Task: estimate the r2SCAN+rVV10 result for a C atom (in CH3; bonded to 3 H, and to Si of the surface) of reacted GaMe (split into GaHO (with OH from the slab, with no bond to the surface) and CH3 (on Si)) on OH-terminated α-cristobalite SiO2(101) bearing 4.9 single Si–OH groups per square nanometer (at a coverage of 0.61/nm²) (remark: other products may be lower).
Answer: d(C–H) 1.09 Å, C–Si(surf) bond length 1.84 Å and perpendicular height above the outermost heavy atom of the adsorbate-free substrate 0.0 Å